Relaxed structures from a DFT study of these cases:
- La on Al's site with added H near the interface of amorphous Al2O3 on amorphous InGaZnO4
- La on Al's site near the interface of amorphous Al2O3 on amorphous InGaZnO4

They can include metastable forms and reference structures, such as a clean host or a free molecule. Learned potentials proposed many of the starting structures, and made any amorphous part.

A periodic cell (Al51Ga20In20LaO158Zn20, charge -1, net moment 1 μB), relaxed in r2SCAN:
270
Lattice="11 0 0 0 11 0 0 0 25.6374" pbc="T T T"
O 7.616 9.485 0.236
O 0.325 9.929 0.239
Ga 8.325 3.745 0.322
In 2.591 3.955 0.509
Zn 3.595 0.559 0.731
O 5.744 7.169 0.65
Zn 7.002 0.251 0.764
Ga 5.718 5.287 1.089
O 9.006 5.33 1.06
In 3.623 7.528 1.093
O 1.439 7.733 1.139
In 9.458 9.12 1.074
O 5.873 3.227 1.189
In 10.986 6.156 1.18
O 3.864 5.394 1.319
O 9.092 2.669 1.63
O 3.374 9.823 1.615
O 3.101 2.22 1.665
Zn 10.995 2.901 1.665
O 0.408 0.977 1.76
Zn 1.498 9.662 1.855
O 0.955 4.476 2.168
O 5.824 0.31 2.376
O 9.655 7.545 2.514
O 8.788 10.625 2.486
Ga 5.813 2.136 2.606
O 6.423 5.554 2.862
Zn 8.46 5.818 2.917
Ga 10.365 0.333 3.127
O 4.349 7.718 3.088
Ga 2.852 2.051 3.463
Zn 8.877 2.88 3.543
O 0.389 9.738 3.468
In 4.293 9.913 3.518
O 1.067 6.727 3.659
O 7.169 2.12 3.856
O 4.603 2.716 3.905
Ga 10.744 7.978 3.95
Zn 4.993 4.735 3.976
Ga 1.321 4.888 3.968
O 2.908 0.391 4.198
O 9.383 4.587 4.22
Zn 2.894 7.129 4.237
In 7.415 10.972 4.222
In 6.077 7.362 4.3
O 1.613 3.027 4.351
O 10.094 1.489 4.526
O 6.055 9.431 4.485
O 3.198 5.206 4.551
O 7.971 6.949 4.994
Zn 1.565 10.182 5.018
O 2.95 8.854 5.07
Ga 5.705 2.474 5.533
O 6.163 4.281 5.543
Zn 0.103 2.946 5.642
O 8.797 10.168 5.595
O 10.691 8.174 5.735
O 0.83 4.951 5.881
In 8.324 5.037 5.936
O 6.593 0.967 6.003
O 5.032 6.836 6.085
In 2.767 4.128 6.386
O 4.097 2.417 6.571
In 8.716 8.301 6.606
In 9.788 0.581 6.719
Zn 0.318 6.594 6.731
O 0.865 10.797 6.722
In 3.877 8.337 6.881
Zn 2.71 0.953 6.975
O 9.692 2.7 7.046
O 1.484 2.594 7.154
O 4.135 10.442 7.247
Zn 5.647 5.389 7.306
O 9.438 6.345 7.344
O 1.757 7.742 7.574
O 6.997 8.871 7.706
In 6.359 10.905 7.735
O 7.457 4.509 7.766
Ga 0.796 9.338 7.885
O 3.951 4.558 8.115
O 8.385 0.498 8.36
In 8.024 2.65 8.524
O 10.075 9.05 8.499
O 5.979 2.016 8.629
Ga 4.265 2.718 8.552
In 0.23 3.132 8.743
O 3.222 1.184 9.02
Zn 8.581 5.606 8.962
O 4.159 8.365 8.986
Ga 3.812 10.265 9.135
O 5.881 6.093 9.182
O 10.894 1.133 9.333
O 1.905 9.812 9.365
In 6.282 8.122 9.484
O 9.475 3.949 9.63
Zn 2.203 7.694 9.552
O 5.593 10.512 9.784
Zn 1.592 0.649 10.022
O 1.584 4.008 10.058
Ga 4.552 5.249 10.119
Ga 9.887 8.039 10.061
O 0.369 7.005 10.226
O 8.275 7.1 10.185
In 9.302 0.293 10.375
O 4.355 3.385 10.444
Zn 5.934 1.598 10.562
O 7.883 1.896 10.632
O 3.13 6.421 10.68
Ga 2.69 3.173 11.329
O 9.588 9.4 11.36
In 1.112 5.566 11.545
In 9.212 3.199 11.636
O 5.974 8.358 11.611
O 2.086 1.48 11.689
O 3.485 9.282 11.693
O 5.326 5.806 11.85
Zn 7.285 6.359 11.812
Ga 4.254 7.465 11.81
Zn 5.265 10.174 11.851
O 5.069 1.009 12.142
O 10.043 1.215 12.25
O 10.979 3.904 12.362
O 7.993 4.67 12.489
O 2.582 4.452 12.681
O 1.564 7.595 12.811
Ga 0.766 1.189 12.921
Ga 9.259 9.041 13.131
Ga 2.395 9.225 13.129
O 7.929 7.731 13.325
Zn 4.279 4.986 13.399
O 5.427 3.503 13.624
Ga 5.663 1.695 13.669
O 7.523 2.106 13.727
O 4.411 7.583 13.671
Al 7.153 3.867 13.799
O 1.345 10.62 13.773
Ga 6.185 8.293 13.859
O 10.791 5.731 14.006
O 6.185 10.116 14.089
Al 0.007 3.972 14.181
O 0.722 2.302 14.346
Al 0.773 7.102 14.259
O 9.367 10.409 14.364
O 10.412 8.203 14.495
In 9.136 1.405 14.858
O 9.383 3.582 14.966
O 6.997 5.055 15.045
O 2.932 9.131 14.991
La 8.875 6.285 15.276
O 4.114 5.674 15.387
Al 3.592 7.47 15.351
O 5.283 1.343 15.462
O 1.938 6.67 15.467
O 6.117 7.467 15.544
Al 1.848 10.406 15.559
Al 6.214 10.839 15.707
O 3.072 3.309 15.805
Al 9.832 9.389 15.751
O 0.736 4.197 15.951
Al 2.445 4.973 16.026
Al 1.382 2.439 16.083
Al 5.734 5.699 16.102
O 7.83 0.31 16.277
O 2.238 0.916 16.264
O 8.523 8.447 16.404
O 0.402 9.788 16.424
Al 4.571 2.69 16.486
O 10.543 1.824 16.628
Al 9.71 3.437 16.834
O 5.634 9.638 16.85
O 5.626 4.059 16.997
Al 6.869 8.223 17.024
O 3.873 7.612 17.231
O 8.955 5.011 17.299
O 8.012 2.734 17.357
O 6.738 6.293 17.54
Al 7.268 4.316 17.705
O 2.772 10.086 17.709
O 2.486 5.186 17.795
Al 4.246 9.228 17.849
Al 7.889 1.073 17.874
O 4.28 1.811 17.971
O 1.588 2.536 18.051
Al 0.976 9.544 18.125
Al 2.637 0.951 18.162
Al 2.732 6.815 18.361
O 1.372 7.876 18.494
O 10.376 3.449 18.584
O 6.48 0.447 18.716
Al 10.924 1.725 18.659
Al 1.192 4.243 18.684
O 9.343 0.761 18.823
O 6.919 8.47 18.796
O 10.295 9.078 18.79
O 0.936 0.182 18.852
O 0.164 5.693 18.94
Al 7.281 6.726 19.248
Al 9.495 4.987 19.259
Al 10.726 7.394 19.336
O 7.513 4.653 19.445
O 9.003 6.764 19.443
Al 5.099 1.425 19.531
O 4.615 9.247 19.637
Al 9.504 10.278 19.769
O 3.336 0.791 19.949
O 3.495 6.689 19.949
Al 6.426 9.909 19.861
O 1.954 4.197 20.358
O 5.983 6.337 20.399
O 0.513 1.886 20.473
O 5.984 2.722 20.493
O 8.012 10.202 20.613
Al 1.037 0.174 20.758
Al 6.191 4.556 20.818
Al 4.896 7.71 20.773
O 5.565 0.269 20.941
O 2.074 9.686 20.862
O 9.831 4.647 21
Al 3.78 10.365 21.01
Al 3.003 5.435 21.088
O 0.166 7.416 21.055
O 10.478 10.411 21.174
Al 1.363 2.963 21.506
O 6.261 8.72 21.494
O 4.428 4.534 21.658
Al 1.691 8.134 21.816
Al 6.615 1.592 21.852
Al 0.114 5.731 21.867
O 3.672 8.258 22.012
O 1.905 6.255 22.193
Al 7.622 9.583 22.214
O 8.28 2.293 22.266
O 7.22 4.816 22.332
Al 8.882 4.132 22.404
O 2.76 2.422 22.516
O 1.077 0.444 22.577
O 0.547 3.97 22.671
O 3.897 10.879 22.823
Al 4.192 3.345 22.947
Al 10.66 10.242 22.933
O 9.108 9.059 23.042
O 7.014 0.074 23.065
O 9.856 5.913 23.147
O 5.645 2.358 23.161
O 0.81 8.839 23.304
Al 2.531 0.844 23.357
O 5.065 6.426 23.577
Al 4.198 7.902 23.649
Al 6.616 5.746 23.724
Al 9.334 7.439 23.801
Al 5.381 10.814 23.804
Al 8.731 1.7 23.895
O 10.041 0.533 24.215
O 9.349 3.516 24.191
O 7.624 7.15 24.206
Al 0.126 3.959 24.348
O 5.416 9.101 24.273
O 4.096 3.47 24.708
O 2.881 8.05 24.773
O 2.192 0.569 25.018
Al 1.093 8.395 25.039
Al 5.748 2.629 25.053
O 6.722 4.592 25.103
O 7.539 1.945 25.206
O 1.031 5.174 25.219
Al 6.618 8.212 25.228
O 5.233 0.804 25.275
O 10.312 7.674 25.26
O 0.605 2.6 25.367
Al 0.481 0.768 25.537

A periodic cell (Al51Ga20In20LaO158Zn20), relaxed in HSE06:
270
Lattice="11 0 0 0 11 0 0 0 25.6374" pbc="T T T"
O 0.293 9.918 0.246
Ga 8.328 3.737 0.305
O 7.61 9.464 0.253
In 2.606 3.962 0.498
O 5.735 7.179 0.642
Zn 6.929 0.216 0.712
Zn 3.574 0.564 0.709
O 9.023 5.317 1.044
Ga 5.713 5.3 1.077
In 10.988 6.145 1.142
In 3.624 7.533 1.073
O 1.437 7.721 1.125
In 9.443 9.102 1.076
O 5.869 3.227 1.191
O 3.863 5.404 1.304
O 9.086 2.686 1.638
Zn 10.995 2.898 1.632
O 3.367 9.827 1.612
O 0.393 0.969 1.747
O 3.077 2.229 1.654
Zn 1.493 9.661 1.831
O 0.931 4.485 2.177
O 5.809 0.309 2.35
O 9.67 7.529 2.507
O 8.812 10.57 2.544
Ga 5.832 2.122 2.593
O 6.417 5.578 2.86
Zn 8.463 5.791 2.881
Ga 10.378 0.322 3.124
O 4.362 7.729 3.066
Ga 2.868 2.048 3.451
Zn 8.871 2.858 3.548
O 0.411 9.734 3.465
In 4.305 9.919 3.488
O 1.095 6.732 3.675
O 7.169 2.076 3.86
O 4.621 2.704 3.889
Ga 10.767 7.975 3.924
Zn 5.011 4.716 3.97
Ga 1.352 4.893 3.954
O 2.923 0.387 4.176
O 9.313 4.58 4.236
Zn 2.922 7.129 4.217
In 7.438 10.956 4.24
In 6.07 7.379 4.286
O 1.65 3.034 4.354
O 6.065 9.44 4.439
O 10.114 1.483 4.519
O 3.219 5.202 4.548
O 7.933 6.979 5.028
Zn 1.59 10.172 5.004
O 2.977 8.852 5.059
Ga 5.709 2.451 5.522
O 6.163 4.259 5.546
Zn 0.109 2.943 5.628
O 8.793 10.186 5.65
O 10.668 8.165 5.704
O 0.842 4.945 5.861
In 8.286 5.079 5.928
O 6.595 0.951 6.013
O 5.044 6.855 6.073
In 2.768 4.093 6.346
O 4.105 2.396 6.548
In 8.726 8.303 6.606
Zn 0.323 6.599 6.692
O 0.871 10.774 6.71
In 9.816 0.568 6.751
In 3.876 8.339 6.862
Zn 2.724 0.953 6.971
O 1.487 2.59 7.139
O 9.72 2.653 7.06
O 4.147 10.436 7.218
Zn 5.622 5.37 7.295
O 9.442 6.354 7.324
O 1.759 7.751 7.563
O 7.037 8.879 7.739
In 6.392 10.905 7.744
O 7.487 4.506 7.752
Ga 0.815 9.341 7.899
O 3.931 4.536 8.052
O 8.403 0.503 8.374
Ga 4.283 2.726 8.53
In 8.045 2.653 8.518
O 10.102 9.048 8.51
O 6.004 2.042 8.622
In 0.254 3.089 8.738
Zn 8.631 5.593 8.949
O 4.177 8.37 8.944
O 3.237 1.194 8.996
Ga 3.831 10.272 9.086
O 5.866 6.066 9.167
O 10.937 1.082 9.281
O 1.943 9.818 9.352
Zn 2.232 7.7 9.548
In 6.275 8.08 9.458
O 9.512 3.922 9.609
O 5.585 10.54 9.749
Zn 1.629 0.645 10.036
O 1.558 3.996 10.062
Ga 9.892 8.045 10.074
Ga 4.581 5.253 10.172
O 0.387 7.032 10.248
O 8.3 7.076 10.179
In 9.344 0.315 10.364
O 4.349 3.401 10.413
Zn 5.976 1.6 10.552
O 7.928 1.902 10.617
O 3.16 6.435 10.681
Ga 2.695 3.178 11.31
O 9.546 9.419 11.352
In 1.145 5.583 11.542
O 5.964 8.36 11.534
In 9.254 3.21 11.63
O 2.103 1.491 11.693
O 3.469 9.258 11.719
Zn 7.308 6.366 11.843
Ga 4.279 7.468 11.834
Zn 5.236 10.163 11.804
O 5.342 5.811 11.873
O 5.144 0.995 12.138
O 10.126 1.243 12.15
O 10.969 3.995 12.394
O 7.997 4.642 12.463
O 2.616 4.463 12.64
O 1.543 7.57 12.84
Ga 0.792 1.193 12.942
Ga 9.233 9.075 13.138
Ga 2.381 9.201 13.153
O 7.898 7.769 13.326
Zn 4.301 4.942 13.424
O 5.472 3.48 13.617
Ga 5.71 1.674 13.679
O 7.563 2.095 13.741
O 4.438 7.609 13.689
Al 7.195 3.86 13.809
O 1.362 10.623 13.784
Ga 6.185 8.324 13.929
O 10.733 5.748 14.112
O 6.195 10.136 14.132
Al 10.971 3.993 14.216
O 0.694 2.32 14.347
Al 0.743 7.104 14.292
O 9.373 10.45 14.363
O 10.384 8.227 14.483
In 9.108 1.418 14.954
O 9.356 3.588 14.993
O 6.994 5.088 15.015
O 2.912 9.111 15
La 8.845 6.321 15.338
O 4.116 5.674 15.388
Al 3.583 7.459 15.362
O 5.291 1.352 15.468
O 1.934 6.658 15.472
O 6.12 7.472 15.581
Al 1.855 10.398 15.588
Al 9.821 9.41 15.746
Al 6.206 10.851 15.75
O 3.067 3.316 15.807
O 0.725 4.189 15.976
Al 2.436 4.972 16.043
Al 1.373 2.444 16.089
Al 5.738 5.695 16.104
O 7.823 0.313 16.319
O 2.229 0.924 16.262
O 8.506 8.48 16.408
O 0.391 9.786 16.426
Al 4.566 2.693 16.489
O 10.533 1.83 16.64
Al 9.721 3.454 16.858
O 5.622 9.642 16.874
O 5.64 4.055 16.983
Al 6.86 8.235 17.052
O 3.859 7.61 17.238
O 8.956 5.015 17.32
O 8.02 2.739 17.38
O 6.745 6.283 17.546
Al 7.268 4.318 17.721
O 2.754 10.086 17.682
O 2.477 5.186 17.805
Al 7.885 1.086 17.912
Al 4.225 9.225 17.856
O 4.274 1.815 17.972
O 1.582 2.534 18.055
Al 0.96 9.543 18.128
Al 2.63 0.954 18.161
Al 2.719 6.815 18.371
O 1.364 7.88 18.504
O 10.382 3.455 18.6
O 6.471 0.453 18.733
Al 10.926 1.728 18.672
Al 1.187 4.242 18.695
O 9.345 0.766 18.839
O 6.899 8.457 18.815
O 10.287 9.077 18.794
O 0.933 0.179 18.854
O 0.165 5.695 18.962
Al 9.494 4.994 19.27
Al 7.274 6.713 19.259
Al 10.72 7.396 19.349
O 8.998 6.764 19.443
Al 5.087 1.423 19.535
O 7.501 4.659 19.458
O 4.599 9.25 19.639
Al 9.5 10.278 19.771
O 3.337 0.781 19.938
Al 6.412 9.908 19.872
O 3.492 6.686 19.952
O 1.958 4.193 20.363
O 5.977 6.338 20.414
O 0.519 1.881 20.475
O 5.968 2.726 20.498
O 8.005 10.197 20.607
Al 1.025 0.168 20.762
Al 6.181 4.559 20.831
Al 4.889 7.712 20.772
O 2.065 9.687 20.87
O 5.558 0.274 20.951
O 9.818 4.652 21.008
Al 3.768 10.362 21.006
Al 2.998 5.437 21.093
O 0.153 7.418 21.066
O 10.468 10.408 21.175
Al 1.363 2.961 21.505
O 6.247 8.734 21.494
O 4.418 4.538 21.676
Al 6.609 1.601 21.845
Al 1.68 8.132 21.817
Al 0.106 5.73 21.865
O 3.663 8.256 22.009
O 1.894 6.256 22.188
Al 7.617 9.587 22.208
O 8.268 2.3 22.263
O 7.209 4.814 22.345
Al 8.873 4.134 22.409
O 2.749 2.416 22.526
O 1.057 0.442 22.578
O 0.54 3.967 22.663
O 3.88 10.877 22.815
Al 4.185 3.333 22.946
Al 10.647 10.236 22.93
O 9.096 9.055 23.038
O 7.022 0.083 23.062
O 5.633 2.343 23.163
O 9.857 5.907 23.154
O 0.798 8.837 23.307
Al 2.512 0.833 23.352
O 5.071 6.454 23.595
Al 4.197 7.923 23.644
Al 6.611 5.752 23.729
Al 9.334 7.437 23.793
Al 5.375 10.832 23.77
Al 8.709 1.689 23.883
O 10.02 0.524 24.21
O 9.34 3.509 24.189
O 7.626 7.149 24.204
Al 0.12 3.94 24.335
O 5.418 9.122 24.264
O 4.098 3.47 24.705
O 2.88 8.065 24.773
O 2.167 0.548 25.009
Al 5.744 2.632 25.05
Al 1.085 8.398 25.035
O 6.719 4.604 25.116
O 7.529 1.949 25.202
O 1.038 5.135 25.222
Al 6.609 8.209 25.207
O 5.22 0.803 25.258
O 10.307 7.669 25.259
O 0.585 2.58 25.353
Al 0.456 0.756 25.521

A periodic cell (Al51Ga20In20LaO158Zn20, charge -1, net moment 1 μB), relaxed in HSE06:
270
Lattice="11 0 0 0 11 0 0 0 25.6374" pbc="T T T"
O 7.615 9.469 0.236
O 0.301 9.92 0.228
Ga 8.324 3.746 0.307
In 2.602 3.963 0.499
O 5.729 7.176 0.617
Zn 6.949 0.223 0.727
Zn 3.587 0.564 0.719
O 9.017 5.329 1.034
Ga 5.711 5.299 1.075
In 10.989 6.147 1.15
In 3.62 7.537 1.074
O 1.436 7.723 1.113
In 9.448 9.106 1.074
O 5.87 3.229 1.182
O 3.86 5.409 1.286
O 9.088 2.692 1.628
Zn 10.997 2.896 1.639
O 3.365 9.818 1.598
O 0.39 0.966 1.739
O 3.08 2.233 1.65
Zn 1.49 9.662 1.83
O 0.943 4.484 2.163
O 5.785 0.318 2.327
O 9.673 7.533 2.498
O 8.803 10.585 2.515
Ga 5.822 2.128 2.591
O 6.415 5.575 2.846
Zn 8.459 5.802 2.885
Ga 10.371 0.323 3.12
O 4.361 7.726 3.062
Ga 2.864 2.054 3.451
Zn 8.871 2.862 3.546
O 0.404 9.734 3.458
In 4.298 9.918 3.485
O 1.095 6.732 3.653
O 7.169 2.076 3.843
O 4.616 2.709 3.889
Ga 10.766 7.972 3.926
Zn 5.014 4.725 3.98
Ga 1.35 4.893 3.951
O 2.914 0.385 4.157
O 9.326 4.586 4.221
Zn 2.92 7.131 4.222
In 7.438 10.963 4.241
O 1.634 3.034 4.34
In 6.073 7.383 4.294
O 6.066 9.444 4.421
O 10.108 1.488 4.509
O 3.217 5.204 4.548
O 7.944 6.975 5.015
Zn 1.585 10.177 5.006
O 2.976 8.857 5.058
Ga 5.701 2.459 5.528
O 6.168 4.262 5.543
Zn 0.109 2.95 5.631
O 8.795 10.185 5.636
O 10.679 8.168 5.705
O 0.845 4.956 5.856
In 8.302 5.073 5.926
O 6.585 0.956 6.005
O 5.043 6.858 6.078
In 2.769 4.121 6.367
O 4.098 2.416 6.557
In 8.726 8.305 6.605
In 9.807 0.576 6.744
Zn 0.325 6.604 6.706
O 0.876 10.789 6.715
In 3.875 8.346 6.869
Zn 2.713 0.965 6.977
O 1.488 2.61 7.146
O 9.713 2.673 7.057
O 4.15 10.444 7.225
Zn 5.639 5.387 7.304
O 9.445 6.357 7.326
O 1.765 7.756 7.568
O 7.031 8.886 7.738
In 6.391 10.912 7.745
O 7.478 4.518 7.755
Ga 0.812 9.348 7.897
O 3.945 4.551 8.082
O 8.4 0.515 8.377
Ga 4.282 2.729 8.538
In 8.04 2.663 8.52
O 10.1 9.05 8.509
O 5.998 2.039 8.626
In 0.243 3.11 8.739
Zn 8.621 5.609 8.949
O 3.232 1.201 9.004
O 4.177 8.378 8.961
Ga 3.828 10.28 9.091
O 5.876 6.085 9.184
O 10.923 1.118 9.329
O 1.938 9.825 9.358
In 6.281 8.103 9.473
O 9.501 3.942 9.622
Zn 2.228 7.709 9.55
O 5.581 10.543 9.77
Zn 1.621 0.651 10.036
O 1.563 4 10.07
Ga 4.571 5.255 10.15
Ga 9.895 8.053 10.076
O 8.298 7.088 10.193
O 0.389 7.036 10.252
In 9.327 0.32 10.383
O 4.351 3.401 10.428
Zn 5.969 1.598 10.558
O 7.916 1.917 10.632
O 3.155 6.435 10.684
Ga 2.695 3.178 11.319
O 9.57 9.419 11.37
In 1.142 5.579 11.534
In 9.246 3.224 11.632
O 5.962 8.366 11.576
O 2.097 1.492 11.703
O 3.462 9.254 11.729
Zn 7.304 6.356 11.828
Ga 4.272 7.466 11.833
Zn 5.223 10.172 11.812
O 5.337 5.81 11.871
O 5.117 1.004 12.147
O 10.09 1.254 12.214
O 10.966 3.995 12.399
O 7.992 4.648 12.496
O 2.604 4.461 12.655
Ga 0.784 1.198 12.944
O 1.54 7.564 12.852
Ga 9.243 9.06 13.142
Ga 2.368 9.197 13.155
O 7.908 7.755 13.335
Zn 4.293 4.953 13.41
O 5.451 3.485 13.644
Ga 5.683 1.677 13.687
O 4.425 7.595 13.695
O 7.534 2.09 13.759
Al 7.176 3.851 13.821
O 1.352 10.623 13.788
Ga 6.181 8.313 13.901
O 10.736 5.737 14.132
O 6.187 10.126 14.131
Al 10.981 3.984 14.217
Al 0.745 7.093 14.302
O 0.729 2.327 14.352
O 9.37 10.431 14.376
O 10.391 8.216 14.5
In 9.109 1.406 14.923
O 9.37 3.565 14.99
O 2.903 9.107 15.007
O 6.999 5.048 15.058
La 8.837 6.314 15.321
O 4.113 5.668 15.398
Al 3.579 7.454 15.361
O 5.281 1.342 15.479
O 1.933 6.651 15.485
O 6.132 7.458 15.566
Al 1.843 10.397 15.58
Al 6.207 10.843 15.743
O 3.068 3.308 15.821
Al 9.823 9.398 15.757
O 0.725 4.181 15.995
Al 2.439 4.965 16.049
Al 1.378 2.436 16.095
Al 5.733 5.688 16.111
O 7.822 0.308 16.311
O 2.232 0.913 16.271
O 8.511 8.467 16.419
O 0.392 9.783 16.435
Al 4.567 2.687 16.499
O 10.54 1.818 16.64
Al 9.728 3.444 16.848
O 5.624 9.631 16.869
O 5.628 4.051 17.006
Al 6.86 8.223 17.043
O 3.864 7.605 17.238
O 8.96 5.007 17.314
O 8.022 2.733 17.375
O 6.742 6.281 17.546
Al 7.272 4.313 17.71
O 2.76 10.079 17.702
O 2.483 5.181 17.812
Al 7.886 1.079 17.902
Al 4.232 9.219 17.857
O 4.273 1.805 17.981
O 1.586 2.527 18.062
Al 0.969 9.538 18.134
Al 2.631 0.945 18.168
Al 2.724 6.81 18.37
O 1.365 7.871 18.501
O 10.382 3.448 18.596
O 6.474 0.446 18.728
Al 10.925 1.722 18.665
Al 1.185 4.236 18.689
O 9.345 0.76 18.834
O 6.901 8.453 18.809
O 10.293 9.072 18.798
O 0.932 0.175 18.856
O 0.163 5.689 18.953
Al 9.493 4.987 19.262
Al 7.276 6.709 19.255
Al 10.721 7.389 19.343
O 8.999 6.759 19.44
Al 5.09 1.413 19.538
O 7.505 4.652 19.45
O 4.605 9.243 19.638
Al 9.504 10.276 19.771
O 3.335 0.772 19.948
Al 6.416 9.901 19.868
O 3.495 6.685 19.953
O 1.953 4.194 20.361
O 5.978 6.33 20.406
O 0.518 1.879 20.474
O 5.974 2.717 20.493
O 8.009 10.191 20.603
Al 1.03 0.168 20.761
Al 6.184 4.551 20.823
Al 4.896 7.706 20.774
O 5.562 0.265 20.947
O 2.059 9.679 20.86
O 9.821 4.646 21.002
Al 3.767 10.345 21.011
Al 2.999 5.433 21.088
O 0.155 7.411 21.059
O 10.47 10.413 21.175
Al 1.362 2.961 21.503
O 6.256 8.725 21.488
O 4.419 4.527 21.661
Al 6.613 1.595 21.846
Al 1.678 8.13 21.813
Al 0.108 5.726 21.861
O 3.668 8.272 22.001
O 1.899 6.258 22.183
Al 7.619 9.585 22.206
O 8.271 2.299 22.26
O 7.21 4.813 22.335
Al 8.874 4.137 22.405
O 2.749 2.417 22.52
O 1.067 0.437 22.575
O 0.543 3.971 22.661
O 3.883 10.878 22.813
Al 4.187 3.331 22.941
Al 10.65 10.238 22.931
O 9.099 9.055 23.033
O 7.02 0.079 23.054
O 9.85 5.91 23.14
O 5.635 2.344 23.155
O 0.799 8.835 23.298
Al 2.518 0.837 23.353
O 5.069 6.452 23.55
Al 4.198 7.922 23.638
Al 6.607 5.753 23.719
Al 9.332 7.438 23.79
Al 5.377 10.831 23.772
Al 8.719 1.7 23.883
O 10.025 0.529 24.2
O 9.343 3.514 24.18
O 7.622 7.151 24.191
Al 0.122 3.942 24.335
O 5.42 9.119 24.254
O 4.097 3.471 24.697
O 2.879 8.06 24.76
O 2.176 0.557 25.009
Al 5.745 2.632 25.046
Al 1.085 8.395 25.029
O 6.715 4.604 25.102
O 5.223 0.806 25.25
O 7.532 1.953 25.194
O 1.035 5.142 25.214
O 10.307 7.67 25.249
Al 6.613 8.213 25.203
O 0.585 2.581 25.347
Al 0.465 0.758 25.522
